DFT results

D022 TlPd3
functional: DFT-r2SCAN
heat of formation: -0.24 eV per atom

orthorhombic Ni6Ca3Sb4As2 (space group Immm, orthorhombic)
functional: DFT-r2SCAN
heat of formation: -0.59 eV per atom

MgNiO2 (space group I41/amd)
functional: r2SCAN+U
heat of formation: -2.15 eV per atom

monoclinic V3Zn2LiO8 (space group C2/m, monoclinic)
functional: r2SCAN+rVV10
heat of formation: -2.41 eV per atom